crystal & symmetry & case & method & remark & result \\
\hline
amorphous In-Ga-O with In:Ga = 1:2 & - & O atom (bonded to 1 In and 2 Ga; to 2 In and 2 Ga without the defect; 3.15 Å from the defect) at interstitial H (charge +1; as a hydroxyl; nearest metals Ga at 2.4 Å, Ga at 2.5 Å, In at 3.0 Å, Ga at 3.2 Å and Ga at 3.3 Å) & HSE06 on r²SCAN geometries & such values missed their lab check; a learned potential made the glass; includes a lasting rearrangement of the glass & ¹⁷O quadrupolar coupling constant C_Q 4.56 MHz \\
amorphous In-Zn-O with In:Zn = 1:3 & - & O atom (bonded to 4 Zn; 3.26 Å from the defect) at an O vacancy with one H 3.0 Å away (charge -1; as H on metal; the missing O was bonded to 1 In and 3 Zn; the metals nearest to the vacant site are Zn at 1.4 Å, Zn at 1.5 Å, In at 2.1 Å, Zn at 2.5 Å and Zn at 3.2 Å) & r2SCAN & such values missed their lab check; a learned potential made the glass; it may ionize in a larger cell; metals trap two of the electrons, and in HSE06 such forms are almost never as stable as charge +1 & ¹⁷O quadrupolar coupling constant C_Q -1.94 MHz; electric field gradient asymmetry parameter 0.36 \\
wurtzite ZnO & - & (Cu(Zn)–S(O)) defect complex, charge +2, spin 1/2, about C1 symmetry, nucleus: O with 4 Zn at 1.97 to 2.00 Å, 2.87 Å from the atom with the most spin & r²SCAN on HSE06 geometries & in a test radical the isotropic part was over 25% off the all-electron value & isotropic hyperfine parameter a for ¹⁷O -2.72 MHz; axial component of the ¹⁷O hyperfine tensor, (A∥ − A_iso)/2 -1.46 MHz \\
tetragonal (P42/nmc) HfO2 with La on 12.5% of the cation sites and compensating vacancies on 3.12% of the O sites & - & clamped to the polar phase's (111) plane at 0% biaxial strain, in its own lowest orientation, one quasi-random Hf28La4O62 cell & HSE06 on r²SCAN+rVV10 geometries & the same calculation in r2SCAN+rVV10 missed its lab check; the tetragonal cell is distorted, and is tetragonal only on average; nearer to cubic than to tetragonal & energy relative to the polar orthorhombic Pca2_1 film -16.4 meV per formula unit \\
amorphous SiO₂ with a free OH density of 1.4 nm⁻² & - & etch step (*O)3SiF + H2O(g) → (*O)2SiF(OH) + *OH (H2O breaking the Si-O back bond), cleavage of the 1.65 Å bond of the Si initially coordinated by F at 1.58 Å and O at 1.63, 1.63 and 1.65 Å, cell area 1.45 nm² & RPBE//r²SCAN+rVV10 & r2SCAN+rVV10 missed its lab check on barriers; a higher saddle may lie on the way; one patch of a glass that a learned potential made; one site of one small amorphous model; the barrier may be largely the molecule's release from another site; the surface is metastable, as it has a lower form & E_act (adsorbed reactants → TS) 1.57 eV; transition-state energy minus the sum of the isolated reactant energies 1.28 eV; energy barrier for the reverse reaction 2.48 eV \\
clean Ta(110) surface & - & surface Ta atom (bonded to H and 10 Ta; level with the adsorbate-free surface's top heavy atom; one of 2 alike) beside reacted GaEt3 (split into C2H5Ga (on Ta), C2H5 (on Ta), C2H4 (on Ta) and H (on Ta)), adsorbed at a surface density of 0.81 × 10¹⁴ per cm² & r²SCAN+rVV10 & other products may be lower & d_Ta-H 2.00 Å; length of the shortest tantalum–tantalum bond 2.78 Å; largest bonded Ta–Ta distance 3.31 Å \\
4H-SiC & No. 186 & Pt(Si) center, 4H polytype, charge -1, spin 3/2, on the hexagonal site of Si, about C3v symmetry, nucleus: Si with 4 C at 1.84 to 1.90 Å, 3.09 Å from the atom with the most spin, mean of 6 alike & DD-PBE0 on HSE06 geometries & the isotropic part lacks core polarization & ²⁹Si a_iso -2.25 MHz; silicon-29 dipolar hyperfine coupling constant (A∥ − A_iso)/2 -0.28 MHz \\
amorphous In-Ga-Zn-O (In:Ga:Zn = 2:1:3) & - & O atom (of a hydroxyl; neighbours In at 2.16 Å (which has 6 O), In at 2.20 Å (6 O), In at 2.36 Å (6 O); H at 0.975 Å; 0.98 Å from the defect) at interstitial H (charge +1; as a hydroxyl; nearest metals In at 2.5 Å, Zn at 2.6 Å, In at 2.6 Å, Zn at 2.7 Å and Zn at 2.8 Å) & r²SCAN with half a core hole & such values missed their lab check; a learned potential made the glass & E_onset(with defect) − E_onset(without defect) for the same atom's O K-edge absorption 2.37 eV; O K-edge XAS centroid shift vs. the same atom in the defect-free structure 1.76 eV \\
bare rutile GeO2(110) & - & ordered monolayer of the sulfonic acid C8H18O3S (R-SO3H → RSO3* + H*, R = octyl, H* on a surface anion), 2.8 molecules per nm², 1 per cell & rev-vdW-DF2 & this kind of calculation missed its lab check; sensitive to the slab's thickness; such tilts were far too large & chain tilt angle from the surface normal 58 ° \\
clean β-Ga₂O₃(010) slab & - & ordered monolayer of the alcohol C12H26O (R-OH → RO* + H*, R = dodecyl, H* on a surface anion) & r²SCAN+rVV10 on rev-vdW-DF2 geometries & not checked against measurements; the uncoated surface has a lower, rebuilt form; a small difference, which magnifies errors & ΔE_rxn per additional molecule for a coverage change from 2.91 to 4.37 nm⁻² (exothermic if negative) -2.5 eV \\
single Nb adatom at a close-packed step of Rh(100) & - & - & transition-state theory on r²SCAN+rVV10 with PBEsol's prefactor & this method missed its lab check on barriers; the program warned about an electronic state; the slab's magnetism may be an artefact & terrace diffusion hop rate per path at 25 °C 2.6e-07 s⁻¹; terrace diffusion hop rate per path at 100 °C 0.0017 s⁻¹; terrace diffusion hop rate per path at 250 °C 37 s⁻¹; terrace diffusion hop rate per path at 400 °C 9600 s⁻¹ \\
hydroxylated monoclinic HfO₂(001) surface (7.6 bridging OH/nm²) & - & O atom (bonded to H and C, and to Hf of the surface; donating an H bond to O) of intact adsorbed MeOH, adsorbed at a surface density of 0.95 × 10¹⁴ per cm² & PBEsol ΔSCF on r²SCAN+rVV10 geometries & its lab check passed, but had no case like this & EB(O 1s) (adsorbate-free surface E_vac = 0, calibrated to one experimental line) 538.74 eV; O 1s relative binding energy (substrate line set to zero) 3.34 eV \\
ordered AlSb₀.₁₂₅As₀.₈₇₅ & No. 216 & Ca(Al) center, ordered-alloy host, Wyckoff position 16e, coordinated by 4 As atoms (mean bond length 2.48 Å) & HSE06 & not checked against measurements & most positive stable charge state 0.00 e; lowest value of q among the stable charge states -1 e \\
pyridine adsorbed on AlN(0001), with three F for every four top Al atoms & - & adsorbed as the whole molecule, 1.00 per square nanometre & r²SCAN+rVV10 & the slab has an unscreened polarization field; a bond of the surface opens & surface distortion energy 1.11 eV; E(adsorbate in adsorbed geometry) − E(relaxed free adsorbate) 0.05 eV; adsorbate-surface interaction energy E_int at the adsorbed geometry -3.59 eV; nonlocal vdW term of the adsorption energy -0.32 eV \\
B on Si's site with added H near the interface of pseudomorphic Si0.75Ge0.25 on Si(001) & - & 3.4 Å on the silicon side of interface no. 1 & TASK & one site in one model; one charge is only metastable; the passivant doesn't stay bonded at the defect; the same calculation in HSE06 missed its lab check & trap energy ET − EV for the 0/-1 transition, with respect to the Si₀.₇₅Ge₀.₂₅ valence band 1.68 eV; trap energy ET − EV for the 0/-2 transition, with respect to the Si₀.₇₅Ge₀.₂₅ valence band 1.02 eV \\
reaction Ru(acac)2(CO)2* + O* → Ru(acac)2(CO)* + CO2* on Ru(0001) precovered with 7.5 O per nm² & - & 1.59 nm² cell, acac: acetylacetonate & harmonic transition-state theory on rev-vdW-DF2 & this method missed its lab check on clean surfaces' barriers; only an estimate, as no saddle converged; may be too fast, as any rise to the separated fragments isn't counted & lg(kf/s⁻¹) at 200 °C, site-normalised, unit coverages -6.2; lg(kf/s⁻¹) at 300 °C, site-normalised, unit coverages -2.9; lg(kf/s⁻¹) at 400 °C, site-normalised, unit coverages -0.5 \\
CF2 adsorbed on fluorinated bixbyite In2O3(111), with 10.1 F per nm² & - & coverage 0.56 per nm², intact & r²SCAN+rVV10 & electrons probably enter the slab's conduction band, so it's sensitive to the cell and method; a lower structure may have been missed; one of several forms of this termination & nonlocal vdW term of the adsorption energy -0.20 eV; ΔZPE_ads 0.16 eV; top harmonic vibrational wavenumber of the adsorbate 1244 cm^-1 \\
interstitial N near the interface of SiO2 on Si3N4 & - & 5.6 Å into the amorphous SiO2 from interface 1, bonded to 1 O + 1 Si at charge 0, bonded to 1 O + 2 Si at charge -1 & HISS & one site in one model; the same calculation in HSE06 missed its lab check & Fermi level above the amorphous Si₃N₄ VBM at which charge states 0 and -1 have equal formation energy 3.23 eV \\
the reaction N2O* → N2* + O* on Mo(110) precovered with 1.7 PhEt per nm² & - & 1.75 nm² cell, PhEt: ethylbenzene & harmonic transition-state theory on optB88-vdW//rev-vdW-DF2 & the same calculation in rev-vdW-DF2 missed its lab check on clean surfaces' barriers; the layer rearranges into a higher form than its reference, and a lower one may exist; the search may have missed a lower arrangement of the layer; no saddle was found on the path & log10 of the reverse rate coefficient in s⁻¹ per surface site at 300 °C, for unit coverages of the reacting species -16.7; log10(sr) at 300 °C, with sr the reactive sticking coefficient without blocking by the layer 0.0 \\
monoclinic ZrO₂ & No. 14 & (Cl(O)–N(O)) defect complex, charge -1, spin 1/2, on the O site with 4 Zr at a mean 2.21 Å and the O site with 3 Zr at a mean 2.09 Å, about C1 symmetry, nucleus: Cl with 3 Zr at 2.42 to 2.63 Å, 2 O at 2.63 to 2.69 Å and 1 N at 2.70 Å, part of the defect, 2.42 Å from the atom with the most spin & DD-PBE0 on HSE06 geometries & - & ³⁵Cl quadrupole coupling constant 10.7 MHz; Voronoi atomic spin population ρ 0.015 electrons \\
Ge_i in amorphous ZrB₂ & - & atom relaxed after insertion at the largest voids, unweighted mean over sites & r2SCAN & this method missed its lab check; a learned potential made the glass; single hops understate the barrier to diffusion & min Em (single hop) 1.75 eV; solution energy at the saddle point of the lowest-barrier hop, relative to bulk Ge 2.73 eV \\
amorphous In-Ga-Zn-O (In:Ga:Zn = 4:1:1) & - & O atom (bonded to 1 In, 1 Ga and 1 Zn; 3.76 Å from the defect) at an O vacancy (charge +2; the missing O was bonded to 2 In, 1 Ga and 1 Zn; nearest metals Zn at 2.2 Å, Ga at 2.3 Å, In at 2.5 Å, In at 2.5 Å and Ga at 3.2 Å) & r2SCAN & not checked against measurements; a learned potential made the glass; includes a lasting rearrangement of the glass; without the cell's charged background, about 0.2 eV higher per unit of positive charge; with the core hole its sign may differ & initial-state ΔBE(O 1s) vs. the O mean in the defect-free film -0.28 eV; initial-state chemical shift of the O 1s XPS binding energy from the same atom's defect-free value -0.12 eV \\
cobalt atom in place of aluminum at the Σ5 [001](310) symmetric tilt grain boundary in L12 Al₃Sc & - & energetically preferred site, 1.06 nm² of boundary area per solute atom & r2SCAN & - & smallest Co-Al spacing around the Co solute 2.38 Å; smallest Co-Sc spacing around the Co solute 3.23 Å; μ_Hirshfeld(Co solute) 0.00 μB; Voronoi cell volume of the Co solute 14.6 Å^3 \\
amorphous In-Zn-O with In:Zn = 1:2 & - & In atom (bonded to 5 O at 2.10 to 2.18 Å), defect-free, melt-quenched sample 4 & r2SCAN & such values missed their lab check, which had only other elements; a learned potential made the glass & ¹¹⁵In quadrupolar coupling constant C_Q 232 MHz; electric field gradient asymmetry parameter 0.38 \\
amorphous In-Ga oxide (In:Ga = 2:1) & - & Ga atom (bonded to 4 O; 2.64 Å from the defect) at interstitial H (charge +1; as a hydroxyl; nearest metals In at 2.5 Å, In at 2.6 Å, Ga at 2.6 Å, In at 3.0 Å and In at 3.3 Å) & r2SCAN & such values missed their lab check; a learned potential made the glass & C_Q(⁷¹Ga) 5.9 MHz; electric field gradient asymmetry parameter 0.67 \\
Cl₂ adsorbate on Si(111) with a complete Si–Cl termination layer & - & adsorbed as the whole molecule, 0.87 per square nanometre & r²SCAN+rVV10 & - & surface distortion energy 0.00 eV; E(adsorbate in adsorbed geometry) − E(relaxed free adsorbate) 0.00 eV; adsorbate-surface interaction energy E_int at the adsorbed geometry -0.17 eV; nonlocal vdW term of the adsorption energy -0.12 eV; ΔZPE_ads 0.01 eV; top harmonic vibrational wavenumber of the adsorbate 553 cm^-1 \\
Si dangling bond (Si_2O≡Si•) near the interface of the HfO₂/SiO₂ stack with Si(001) (model 2) & - & 0.5 Å into the Si from interface 4, the lower (001) face of Si against SiO2, total charge 0, reaction: Si-H → H in one of that atom's back bonds & r2SCAN & one path at one site in one model; only H's modes are counted; the same calculation in HSE06 missed its lab check & zero-point energy contribution to the forward reaction barrier for hydrogen (¹H) -0.058 eV; zero-point correction to the forward migration or reaction barrier for ²H -0.041 eV; zero-point correction to the reverse barrier with hydrogen -0.038 eV; ZPE correction to the reverse activation energy (D) -0.027 eV; reaction-energy shift from zero-point motion for ¹H -0.020 eV; zero-point energy contribution to ΔE of reaction, with deuterium -0.014 eV \\
Ni2Al3 & P-3m1 & Cd migration by the vacancy mechanism, starting from Cd on Ni's site and a vacancy of Ni, whose lowest pair has Cd moved to Al's site & r2SCAN & - & m_Cd at the TS 0 μB; relaxation volume at the saddle point 16.1 Å^3; shortest Cd–Al separation in the transition-state geometry 2.69 Å; shortest Cd–Ni separation in the transition-state geometry 2.75 Å \\
θ-Al₂O₃ & No. 12 & (N(O)–V(Al)) defect complex, charge -3, spin 1/2, on the Al site with 4 O at a mean 1.77 Å and the O site with 3 Al at a mean 1.83 Å, about Cs symmetry, nucleus: N with 2 Al at 1.92 Å, part of the defect and with the most spin & r²SCAN on HSE06 geometries & in a test radical the isotropic part was over 25% off the all-electron value & ¹⁴N isotropic hyperfine coupling constant 60.2 MHz; ¹⁴N anisotropic hyperfine constant b (A∥ = a + 2b) 40.6 MHz \\
MgO & No. 225 & Tc(Mg) center, charge +3, spin 1, about D4h symmetry, nucleus: O with 6 Mg at 2.08 to 2.14 Å, 3.6 Å from the atom with the most spin, mean of 8 alike & HSE06 & - & isotropic hyperfine parameter a for ¹⁷O -0.24 MHz; axial component of the ¹⁷O hyperfine tensor, (A∥ − A_iso)/2 0.20 MHz; ¹⁷O nuclear quadrupole coupling e²Qq/h -0.17 MHz; asymmetry parameter η 0.23; Voronoi atomic spin population ρ 0.000 electrons \\
the reaction Ti(N(CH3)2)2Cl2* → Ti(CH3NCH2)(N(CH3)2)Cl2* + H* on Al-terminated Al3Ti(110) precovered with 5.0 C2H5 per nm² & - & 1.4 nm² cell & harmonic transition-state theory on rev-vdW-DF2 & this method missed its lab check on clean surfaces' barriers; the barrier may be too high, as the path starts above the reactants' lowest state; the program warned about an electronic state; the layer rearranges into a higher form than its reference, and a lower one may exist; may be too fast, as any rise to the separated fragments isn't counted & log10(kf/s⁻¹) at 200 °C -8.1; log10(kf/s⁻¹) at 300 °C -4.2; log10(kf/s⁻¹) at 400 °C -1.5; log10(sr) at 300 °C, with sr the reactive sticking coefficient without blocking by the layer -18.1 \\
LiF(100) & - & ligand transfer F* + CH3COOH → CH3COO* + HF, which hands CH3COO to a top Li atom (originally bonded to 5 F), 1.18 nm² cell & r²SCAN+rVV10 & the ligand ends on another atom & r(O-Li) in the product, atoms meant to bond 3.90 Å \\